DFT results

- (CH3)2NNH2 adsorbed on Ru(0001) precovered with 1,5-cyclooctadiene at 1.3 molecules per nm², 1.59 nm² cell, cod: 1,5-cyclooctadiene: rev-vdW-DF2 smallest bond length between N of the adsorbate and Ru of the surface 2.19 Å, length of the longest C-N bond within the adsorbed species 1.48 Å, d(N–N) in the adsorbate 1.48 Å